Calculations on Te on O's site in monoclinic HfO2 in P21/c (charge +1, spin 1/2, on the O site with 3 Hf at a mean 2.08 Å, about C1 symmetry, nucleus: Hf with 6 O at 2.02 to 2.29 Å and 1 Te at 2.68 Å, 2.68 Å from the atom with the most spin) with r2SCAN on HSE06 geometries (remark: this charge is never the stable one) yield a spin density integrated over the atom's Voronoi cell of 0.105 electrons.
With HSE06 hybrid DFT, we obtain for a defect pair of Hf-site Y and Hf-site Y in hafnon (hafnium silicate) (charge 0, spin 1, about C2h symmetry, nucleus: Hf with 8 O at 2.10 to 2.30 Å, 4.14 Å from the atom with the most spin, mean of 2 alike) a spin density integrated over the atom's Voronoi cell of 0.000 electrons.
With HSE06 hybrid DFT, we obtain for a defect pair of Cr in an interstitial position and a substitutional In atom in silicon (Si) (charge +1, spin 2, about Cs symmetry, nucleus: Si with 4 Si at 2.33 to 2.41 Å and 1 Cr at 2.56 Å, 2.56 Å from the atom with the most spin) a spin density integrated over the atom's Voronoi cell of 0.050 electrons, a net s-electron spin within the atom's projector augmented-wave sphere of -0.004 electrons, a site-projected net spin of p character (PAW sphere) of 0.004 electrons and an integrated d spin density inside the atomic PAW sphere of 0.008 electrons.
With PBEsol on HSE06 geometries, we obtain for a substitutional Hg atom in germanium (Ge) (at the measured lattice, charge 0, spin 1, about C3v symmetry, nucleus: Ge with 4 Ge at 2.44 to 2.46 Å, 4.01 Å from the atom with the most spin, mean of 6 alike) (remark: the ground state is unsure; probably depends on the cell's size; sensitive to the k-mesh) a spin density integrated over the atom's Voronoi cell of 0.033 electrons.
Calculations on Zr-site Cd in monoclinic zirconium dioxide (charge -1, spin 1/2, about C1 symmetry, nucleus: Cd with 7 O at 2.16 to 2.48 Å, part of the defect, 2.48 Å from the atom with the most spin) with r2SCAN on HSE06 geometries (remark: this charge is never the stable one) yield a spin density integrated over the atom's Voronoi cell of 0.024 electrons.
With PBEsol on HSE06 geometries, we obtain for a defect pair of Hf-site Ga and O-site F in ordered Hf$_{0.5}$Zr$_{0.5}$O$_{2}$ in #7 (polar orthorhombic phase, Hf and Zr in alternate (001) planes, charge -1, spin 1/2, on the O site with 2 Hf and 1 Zr at a mean 2.11 Å, about C1 symmetry, nucleus: Zr with 7 O at 2.01 to 2.30 Å, 3.45 Å from the atom with the most spin) (remark: this charge is never the stable one) a spin density integrated over the atom's Voronoi cell of 0.013 electrons.
With r2SCAN on HSE06 geometries, we obtain for S on C's site next to interstitial O in 4H-SiC in P63mc (4H polytype, charge +1, spin 1/2, on the quasi-cubic site of C, about C1 symmetry, nucleus: Si with 4 C at 1.80 to 1.89 Å, 1.8 Å from the atom with the most spin) (remark: this charge is never the stable one) a spin density integrated over the atom's Voronoi cell of 0.016 electrons.
Calculations on a defect pair of an O vacancy defect and La-site Al in hexagonal lanthana in #164 (charge +1, spin 1/2, on the O site with 6 La at a mean 2.73 Å, about Cs symmetry, nucleus: La with 6 O at 2.32 to 2.70 Å, 4.15 Å from the atom with the most spin, mean of 2 alike) with HSE06 hybrid DFT yield a spin density integrated over the atom's Voronoi cell of 0.103 electrons, a net s-electron spin within the atom's projector augmented-wave sphere of 0.002 electrons, a site-projected net spin of p character (PAW sphere) of 0.007 electrons, an integrated d spin density inside the atomic PAW sphere of 0.013 electrons and a f-projected spin magnetization within the atom's PAW sphere of 0.005 electrons.